Computed values

r2SCAN predicts that orthorhombic AuZnRhSc (Pmmm) has a resistivity at 300 K of 14 μΩ cm.